Simulation summary

Q: What does HSE06 ΔSCF on r2SCAN geometries give for a Zn atom (neighbours O at 1.91, 1.91, 2.09 and 2.21 Å; nearest metal Ga at 3.12 Å; 2.15 Å from the defect) at an O vacancy (charge +2; the missing O was bonded to 2 In and 1 Zn; nearest metals Zn at 2.2 Å, In at 2.3 Å, In at 2.4 Å, Zn at 2.7 Å and In at 3.0 Å) in amorphous multicomponent oxide with In, Ga and Zn cations in a mole ratio of 3:1:2 (remark: not checked against measurements; a learned potential made the glass; includes a lasting rearrangement of the glass; without the cell's charged background, about 0.2 eV higher per unit of positive charge)?
A: The core-level Zn 2p binding-energy shift (relative to its element's mean in the defect-free film) is 0.20 eV.

Q: What does r2SCAN ΔSCF give for a Zn atom (neighbours O at 1.95, 2.08, 2.10 and 2.17 Å; H at 1.70 Å; nearest metal Ga at 2.82 Å; 1.7 Å from the defect) at an O vacancy with one H 2.9 Å away (charge -1; as H on metal; the missing O was bonded to 2 In, 1 Ga and 1 Zn; the metals nearest to the vacant site are In at 1.4 Å, Ga at 1.7 Å, In at 2.5 Å, Zn at 2.5 Å and In at 3.6 Å) in amorphous multicomponent oxide with In, Ga and Zn cations in a mole ratio of 3:1:1 (remark: not checked against measurements; a learned potential made the glass; metals trap two of the electrons, and in HSE06 such forms are almost never as stable as charge +1; without the cell's charged background, about 0.2 eV higher per unit of positive charge)?
A: The core-level Zn 2p binding-energy shift (relative to its element's mean in the defect-free film) is 0.01 eV.

Task: estimate the r2SCAN ΔSCF result for a Zn atom (neighbours O at 1.96, 1.99, 2.12 and 2.43 Å; H at 1.62 Å; nearest metal Ga at 2.78 Å; 1.62 Å from the defect) at an O vacancy with one H 2.1 Å away (charge -1; as H on metal; the missing O was bonded to 1 Ga and 2 Zn; the metals nearest to the vacant site are Zn at 1.4 Å, Ga at 1.6 Å, Zn at 2.8 Å, Zn at 3.4 Å and Zn at 3.6 Å) in non-crystalline InGaZnO4 (remark: not checked against measurements; a learned potential made the glass; metals trap two of the electrons, and in HSE06 such forms are almost never as stable as charge +1; without the cell's charged background, about 0.2 eV higher per unit of positive charge).
Answer: core-level Zn 2p binding-energy shift (relative to its element's mean in the defect-free film) -0.42 eV

Task: estimate the HSE06 ΔSCF on r2SCAN geometries result for a Zn atom (neighbours O at 1.95, 1.97 and 2.01 Å; H at 1.72 Å; nearest metal Zn at 2.89 Å; 1.7 Å from the defect) at an O vacancy holding two H (charge 0; as two H on metals; the missing O was bonded to 1 Ga and 3 Zn; nearest metals Zn at 1.7 Å, Zn at 2.0 Å, Ga at 2.3 Å, Zn at 2.9 Å and Ga at 3.2 Å) in amorphous In-Ga-Zn oxide (In:Ga:Zn = 1:3:2) (remark: not checked against measurements; a learned potential made the glass).
Answer: core-level Zn 2p binding-energy shift (relative to its element's mean in the defect-free film) 0.21 eV

Q: What does LAK ΔSCF on r2SCAN geometries give for a Zn atom (neighbours O at 1.94, 1.94 and 2.05 Å; H at 1.62 Å; nearest metal Zn at 2.93 Å; 1.62 Å from the defect) at an O vacancy holding one H (charge -1; as H on metal; the missing O was bonded to 5 Zn; nearest metals Zn at 2.0 Å, Zn at 2.0 Å, Zn at 2.2 Å, Zn at 2.4 Å and Zn at 2.5 Å) in non-crystalline Ga-Zn oxide of metal composition Ga:Zn = 1:5 (remark: not checked against measurements; a learned potential made the glass; it may ionize in a larger cell; metals trap two of the electrons, and in HSE06 such forms are almost never as stable as charge +1; without the cell's charged background, about 0.2 eV higher per unit of positive charge)?
A: The core-level Zn 2p binding-energy shift (relative to its element's mean in the defect-free film) is -0.22 eV.

Q: What does HSE06 ΔSCF on r2SCAN geometries give for the nearest metal to an H on metal at an O vacancy holding one H (charge -1; with two electrons trapped on metals) in amorphous multicomponent oxide with In, Ga and Zn cations in a mole ratio of 2:1:1 (remark: not checked against measurements; a learned potential made the glass; without the cell's charged background, about 0.2 eV higher per unit of positive charge; most sites may ionize in a larger cell; some sites include a lasting rearrangement of the glass; most sites are probably less stable than at charge +1)?
A: The core-level Zn 2p binding-energy shift (relative to its element's mean in the defect-free film, lowest of 13 sites where that is Zn) is -0.53 eV, the core-level Zn 2p binding-energy shift (relative to its element's mean in the defect-free film, highest of 13 sites where that is Zn) is 0.39 eV, the core-level Zn 2p binding-energy shift (relative to its element's mean in the defect-free film, mean over the 9 sites where it's bonded to 3 O and 1 H) is 0.10 eV and the core-level Zn 2p binding-energy shift (relative to its element's mean in the defect-free film, mean over the 4 sites where it's bonded to 4 O and 1 H) is -0.26 eV.

Q: What does LAK ΔSCF on r2SCAN geometries give for a Zn atom (neighbours O at 1.89, 2.00 and 2.02 Å; H at 1.65 Å; nearest metal Zn at 2.90 Å; 1.65 Å from the defect) at an O vacancy holding one H (charge +1; as H on metal; the missing O was bonded to 1 In, 1 Ga and 2 Zn; nearest metals Zn at 1.9 Å, Zn at 2.0 Å, Ga at 2.4 Å, In at 2.4 Å and Zn at 2.9 Å) in amorphous multicomponent oxide with In, Ga and Zn cations in a mole ratio of 1:3:6 (remark: not checked against measurements; a learned potential made the glass; without the cell's charged background, about 0.2 eV higher per unit of positive charge)?
A: The core-level Zn 2p binding-energy shift (relative to its element's mean in the defect-free film) is 0.52 eV.

Task: estimate the HSE06 ΔSCF on r2SCAN geometries result for a Zn atom (neighbours O at 1.83, 1.83 and 2.00 Å; nearest metal Zn at 2.98 Å; 2.14 Å from the defect) at an O vacancy (charge +2; the missing O was bonded to 1 In and 3 Zn; nearest metals Zn at 2.1 Å, Zn at 2.3 Å, In at 2.6 Å, Zn at 2.9 Å and Zn at 2.9 Å) in non-crystalline In-Zn oxide of metal composition In:Zn = 1:2 (remark: not checked against measurements; a learned potential made the glass; without the cell's charged background, about 0.2 eV higher per unit of positive charge).
Answer: core-level Zn 2p binding-energy shift (relative to its element's mean in the defect-free film) 0.90 eV

Q: What does PBEsol ΔSCF on HSE06 geometries give for a Zn atom (bonded to 4 O at 1.97 to 2.03 Å; 1.9 Å from the defect's centre; 4.1 Å into the amorphous InGaZnO4 from the interface) at an O vacancy (charge +2; 3.9 Å into the amorphous InGaZnO4 from the interface) in a stack of a-Al2O3 on a-InGaZnO4 (remark: atoms' shifts narrowly missed their lab check; one small model of the interface; includes a wider rearrangement of the stack; an unsure alignment)?
A: The core-level Zn 2p binding-energy shift (relative to the mean line inside the amorphous InGaZnO4 without the defect) is 0.52 eV, the initial-state part of the Zn 2p shift (relative to the mean line inside the amorphous InGaZnO4 without the defect) is 0.59 eV and the final-state (screening) part of the Zn 2p shift (relative to the mean line inside the amorphous InGaZnO4 without the defect) is -0.07 eV.

Task: estimate the HSE06 ΔSCF on r2SCAN geometries result for a Zn atom (neighbours O at 1.98, 2.02, 2.16 and 2.18 Å; H at 1.68 Å; nearest metal Ga at 2.75 Å; 1.68 Å from the defect) at interstitial H (charge -1; as H on metal; nearest metals Zn at 1.7 Å, Ga at 1.7 Å, Zn at 2.8 Å, Ga at 3.1 Å and Ga at 3.1 Å) in amorphous Ga-Zn oxide (Ga:Zn = 5:1) (remark: not checked against measurements; a learned potential made the glass; usually not the lowest form at this charge; without the cell's charged background, about 0.2 eV higher per unit of positive charge).
Answer: core-level Zn 2p binding-energy shift (relative to its element's mean in the defect-free film) -0.15 eV

Q: What does HSE06 ΔSCF on r2SCAN geometries give for a Zn atom (with a share of the trapped electrons; neighbours O at 1.97, 2.05 and 2.07 Å; nearest metal Zn at 2.50 Å; 1.58 Å from the defect) at an O vacancy with one H 2.9 Å away (charge -1; as H on metal; the missing O was bonded to 4 Zn; the metals nearest to the vacant site are Zn at 1.1 Å, Zn at 1.6 Å, Zn at 2.2 Å, Zn at 3.2 Å and Zn at 3.3 Å) in amorphous multicomponent oxide with In, Ga and Zn cations in a mole ratio of 1:1:4 (remark: not checked against measurements; a learned potential made the glass; metals trap two of the electrons, and in HSE06 such forms are almost never as stable as charge +1; includes a lasting rearrangement of the glass; without the cell's charged background, about 0.2 eV higher per unit of positive charge)?
A: The core-level Zn 2p binding-energy shift (relative to its element's mean in the defect-free film) is 0.03 eV.

Task: estimate the r2SCAN ΔSCF result for the nearest metal to an H on metal at an O vacancy holding one H (charge -1; with two electrons trapped on metals) in non-crystalline In-Zn oxide of metal composition In:Zn = 2:1 (remark: not checked against measurements; a learned potential made the glass; without the cell's charged background, about 0.2 eV higher per unit of positive charge; most sites may ionize in a larger cell; some sites aren't minima in HSE06; some sites include a lasting rearrangement of the glass; most sites are probably less stable than at charge +1).
Answer: core-level Zn 2p binding-energy shift (relative to its element's mean in the defect-free film, lowest of 8 sites where that is Zn) 0.00 eV and core-level Zn 2p binding-energy shift (relative to its element's mean in the defect-free film, highest of 8 sites where that is Zn) 0.40 eV